First-principles data

the aqueous cleavage of the Si-O bond of Si(CH3)3-OSiH3 (a cluster model of a low-k organosilicate) by water (helped by H3PO4), 3 further explicit waters, etchant at 1 mol/L, direct path with no adduct by B3LYP-D4/C-PCM (remark: this method missed its lab check) -> free energy rise between the two structures that determine the ωB97M-V barrier (25 °C) 106.1 kJ/mol
Ni(PF3)3 + HI → NiHI(PF3)3 (gas phase, oxidative addition) by PBE0-D3(BJ)//ωB97X-D3(BJ) (remark: the same calculation in ωB97M-V missed its lab check on activation energies) -> 298 K enthalpy of the transition structure for elementary step 2 of 2 on the singlet PES relative to infinitely separated reactants -68.7 kJ/mol
gas-phase dissociation Rh(hfac) → Rh + hfac, hfac: hexafluoroacetylacetonato by r2SCAN-D4//ωB97X-D3(BJ) (remark: not checked against measurements; a ground state's spin is unsure; an atom's spin-orbit lowering may be too small) -> BDE(0 K) 3.77 eV
formation of [Hf(C6H6O7)(H2O)5]²⁺ from [Hf(OH)2(H2O)6]²⁺ and C6H8O7 with release of 3 H2O in aqueous solution, ligand, in any protonation state: citrate by r2SCAN-D4/SMD//B3LYP-D4 with 12 explicit outer waters (remark: not checked against measurements, and ωB97M-V/SMD's mean absolute error on binding constants is 1.8 log units) -> decadic logarithm of Keq at 25 °C 10.2
interstitial Te inside the layer in free-standing monolayer 2H-MoTe2 by HSE (remark: the same atoms are lower as another defect; may be a broken-symmetry spin state; such sites, shapes and spins missed their lab check) -> μ_spin, net, at charge -1 1 μ_B
W(110) with a terrace F coverage of 0.9 nm⁻², etch step *WOF + *F → WOF2(g) (the W is an adatom, and takes F from the terrace), 1.13 nm² cell by r2SCAN+rVV10 (remark: not checked against measurements) -> surface reaction energy before product desorption 0.89 eV, energy change to the adsorbed product in its lowest-energy binding mode found 0.37 eV
defective α-AlF3(01-12) surface with one AlF3 added as an ad-unit, reaction Al* + F* + H(Me2amd)(g) → Al(Me2amd)* + HF(g) (Me2amd = N,N'-dimethylacetamidinate) at the added Al atom (originally bonded to 5 F), 1.92 nm² cell by HSE06-D3(BJ)//r2SCAN+rVV10 (remark: not checked against measurements; a state may be metastable) -> reaction energy of the ligand uptake step -0.02 eV
bare amorphous InGaZnO4, N atom (bonded to 2 C and Sn, and to Ga of the surface) of intact adsorbed Sn(NMe2)4, coverage 0.86 per nm² by r2SCAN ΔSCF on r2SCAN+rVV10 geometries (remark: its lab check passed, but had no case like this; one small patch, and a learned potential made the glass) -> BE(N 1s) relative to E_vac of the surface prior to adsorption (single-line experimental calibration) 404.27 eV
amorphous Si3N4 with surface densities of 4.3 NH2 and 4.3 NH per nm², reaction [C5H9O2]* + Ru(EtCp)2 → EtCp* + [C5H9O2]Ru(EtCp) (Ru(EtCp)2 = bis(ethylcyclopentadienyl)ruthenium) at a full inhibitor layer of pivalic acid (bound by tBuCOOH + NH2* → C5H9O2* + NH3; 3.4 per nm²), less one molecule per cell,, 1.16 nm² cell, gas at 10 Pa by transition-state theory on r2SCAN+rVV10 (remark: not checked against measurements; from a constrained structure, not a true saddle; its edge-sharing tetrahedra may be unusually reactive; one patch of a glass that a learned potential made; the slab has a lower form; with estimated vibrations) -> log10 of the prefactor of the reaction from the adsorbed state in s⁻¹ at 250 °C 12.9, log10 of the rate constant from the adsorbed state in s⁻¹ at 250 °C -47.7
cubic tantalum metal (Ta) (space group Im-3m), freestanding 1.81 nm thick membrane with (111) surface orientation, made, 19 atomic layers by r²SCAN (remark: magnetic here, unlike the bulk, perhaps spuriously; functionals differ widely on its moments) -> maximum atomic magnetic moment 0.68 μ_B, minimum atomic magnetic moment m_min (negative when opposite to the largest moment) -0.24 μ_B, summed site magnetic moments Σm_i per 19-atom cell 1.55 μ_B
otherwise uncovered Si(001)-2×1 surface, one Sn atom buried just below the reacting site, reaction H* + H* → H2(g) (recombinative desorption) at neighbouring atoms of two dimers in one row (Si-H and Si-H), 2.36 nm² cell by transition-state theory on RPBE//r2SCAN+rVV10 (remark: r2SCAN+rVV10 missed its lab check on barriers) -> log k (base 10, s⁻¹), 400 °C 1.7, log k (base 10, s⁻¹), 600 °C 4.4, log k (base 10, s⁻¹), 800 °C 6.1, log k (base 10, s⁻¹), 1000 °C 7.3
In2O3 (Ia-3) with H on 2.08% of the O sites (9.5×10²⁰ cm⁻³), periodic array of neutral dopants, at the undoped r2SCAN lattice, no spin-orbit coupling by r²SCAN (remark: not checked against measurements) -> Fermi energy EF above the conduction-band minimum (CBM) 1.013 eV